formula  space group  functional  result
Tl2MnBr4  P21/m  r²SCAN+U+rVV10 shifted to the HSE06 gap  refractive index at 589 nm (along b) 2.07; refractive index at 589 nm (nearly perpendicular to the bc plane) 2.11; refractive index at 589 nm (at 3° from c) 2.18
triclinic ZnV2O6  P-1, No. 2  r²SCAN shifted to the HSE06 gap  refractive index at 589 nm (at 26° from b) 2.32; refractive index at 589 nm (at 13° from c) 2.34; refractive index at 589 nm (at 3° from a) 2.47